Au substituting for Pd in MoSi2-type Ti2Pd (I4/mmm) (1 in 9) was studied in HSE06, where its ΔE_sub equals 0.6 eV.

Gallium on the zinc site in Mg3Cd2ZnS6 (P3m1, No. 156) (1 of 4 replaced) was studied in PET-OMat-S+D3(BJ) (machine-learned potential), where its ΔE_sub equals 0.7 eV.

Cadmium on the antimony site in Hf2Sb (I4/mmm, No. 139) (1 of 16 replaced) was studied in r²SCAN, where its ΔE_sub equals 1.5 eV.

Bismuth on the selenium site (site 2 of 6) in HfPt3Se6Te2 (P3m1, No. 156) (1 of 18 replaced) was studied in r²SCAN+D3(BJ), where its ΔE_sub equals 0.6 eV.

Within r²SCAN, gallium on the silicon site in Ca2GeSiN4 (I-4, No. 82) (1 of 4 replaced) is found to have a ΔE_sub of 4.0 eV.

Rubidium on the barium site in BaSb2P (C2/m, No. 12) (1 of 8 replaced) was studied in r²SCAN, where its ΔE_sub equals 1.9 eV.

Calcium on the niobium site in Nb2AlC MAX phase (P6_3/mmc, No. 194) (1 of 16 replaced) was studied in TM (remark: doubtful: it includes the strain energy of another functional's geometry), where its ΔE_sub equals 2.4 eV.

Sn substituting for Ga in Co7Ga (Fm-3m) (1 in 4) was studied in r²SCAN+rVV10, where its ΔE_sub equals 1.1 eV.

Tantalum on the niobium site in Ti4Nb4Rh (I4/mmm, No. 139) (1 of 12 replaced) was studied in rev-vdW-DF2 (remark: doubtful: it includes the strain energy of another functional's geometry), where its ΔE_sub equals 0.1 eV.

Within WC, sulfur on the nitrogen site (3-fold site) in SrN6 (Fddd, No. 70) (1 of 36 replaced) (remark: doubtful: it includes the strain energy of another functional's geometry) is found to have a ΔE_sub of 1.3 eV.

Within r²SCAN+rVV10, platinum on the nickel site in ilmenite NiTiO3 (R-3, No. 148) (1 of 8 replaced) (remark: not the ground state; doubtful: it includes the strain energy of another functional's geometry) is found to have a ΔE_sub of 4.0 eV.

Titanium on the rhodium site in CuRh2Se4 (I4_1/amd, No. 141) (1 of 8 replaced) was studied in r²SCAN, where its ΔE_sub equals -2.5 eV.

Within GGA-PBEsol, rhenium on the strontium site (9-fold site) in n = 2 Ruddlesden–Popper Sr3Ti2O7 (1 of 12 replaced) is found to have a ΔE_sub of 8.3 eV.

Within r²SCAN+SOC, gold on the platinum site in L12 Pt3Al (1 of 24 replaced) is found to have a ΔE_sub of 0.6 eV.

Gold on the nickel site in LaNiCuGa (R3m, No. 160) (1 of 8 replaced) was studied in GGA-PBEsol, where its ΔE_sub equals -0.1 eV.

Sulfur on the oxygen site in Lu2O3 (R-3c, No. 167) (1 of 18 replaced) was studied in SevenNet-l3i5+D3(BJ) (machine-learned potential), where its ΔE_sub equals 3.5 eV.

Tin on the germanium site (site 2 of 3) in La2Pd3ZnGe4 (C222, No. 21) (1 of 12 replaced) was studied in SOGGA11 (remark: doubtful: it includes the strain energy of another functional's geometry), where its ΔE_sub equals 0.0 eV.

Gold on the nickel site in NiWO4 (P2/c, No. 13) (1 of 4 replaced) was studied in HSE06 (remark: not the ground state), where its ΔE_sub equals 5.3 eV.

Gold on the molybdenum site in A15 Mo3Sn (Pm-3n, No. 223) (1 of 24 replaced) was studied in MACE-MPA-0 (machine-learned potential), where its ΔE_sub equals 1.5 eV.

Cd substituting for In (site 1 of 2) in In4GaAlAs6 (C222) (1 in 8) was studied in GGA-PBEsol (remark: doubtful: it relaxed to a cell whose proportions differ from the given one's by over 8%), where its ΔE_sub equals 0.7 eV.

Within r²SCAN, In substituting for Ge (5-fold site) in ThIr2Ge2 (Cmme) (1 in 12) is found to have a ΔE_sub of 1.4 eV.

S substituting for O (site 3 of 4) in beta-Sr2SiO4 (P21/c) (1 in 16) was studied in GGA-PBEsol, where its ΔE_sub equals 3.6 eV.

Within MACE-MPA-0 (machine-learned potential), Li substituting for Nb in NbS (P-3m1) (1 in 18) is found to have a ΔE_sub of -1.2 eV.

Within r²SCAN+SOC, antimony on the bismuth site (site 1 of 2) in Ba2Bi2O7 (Imma, No. 74) (1 of 8 replaced) (remark: doubtful: it includes the strain energy of another functional's geometry) is found to have a ΔE_sub of -2.7 eV.